DFT results

r2SCAN meta-GGA predicts that the (10-10) surface of wurtzite InP (P63mc) (10.8 Å film) has an ionization potential of 5.35 eV. Measurements on InP (F-43m) find an ionisation energy of 5.75 eV. DFT (PBE) gives a (110) film of SnO2 (about 7 Å thick) an ionization potential of 6.75 eV.